Computed values

Formula & System & Method & Remark & Result \\
\hline
amorphous In-Zn mixed oxide with a molar In-to-Zn ratio of 2:1 & O atom (neighbours Zn at 1.98 Å (which has 5 O), In at 2.06 Å (5 O), In at 2.24 Å (6 O)), quenched structure 3, no defects, broadening of 1 eV, energy axis shifted so the ZnO peak matches experiment & LAK with a full core hole on r²SCAN geometries & such values missed their lab check; a learned potential made the glass & O K-edge absorption onset at a cross section of 0.25 Mb 530.97 eV; O K-edge XAS centroid (528–548 eV) 538.06 eV; O K-edge XAS peak position (1st of 2 peaks) 534.3 eV; O K-edge photoabsorption peak location (no. 2 of 2) 538.6 eV \\
substrate-free 1L 2H-WS2 with one Nb adatom & - & rev-vdW-DF2 & such values missed their lab check & trap level E_t − E_v (2+/+) -0.45 eV; trap depth E_c − E_t (2+/+) 2.31 eV; Fermi-level position of the +2/+1 charge-state transition, with the vacuum level as zero -6.37 eV \\
H_i in a-InGaSnZnO (In:Ga:Sn:Zn = 2:1:1:2) & mean across samples, E_F at CBM, reservoir ½H2 & hybrid DFT (HSE06) & a learned potential made the glass; the activation energy is too high, to judge by measurements on In-Ga-Zn oxides & E_f + E_m (lowest formation energy, long-range migration barrier), q = +1 0.15 eV \\
GaSb (F-43m) with Y replacing 3.12% of the Ga atoms (5.5×10²⁰ cm⁻³) & periodic charge-neutral dopants, lattice of the undoped crystal from vdW-corrected r2SCAN (rVV10), site point group 3m, no spin-orbit coupling & TASK on r²SCAN geometries & the same calculation in HSE06 missed its lab check; another form is close in energy, and other methods may prefer it; other states lie between the host-like edges & computed change in E_g with doping (host-like valence edge to host-like conduction edge) 0.013 eV \\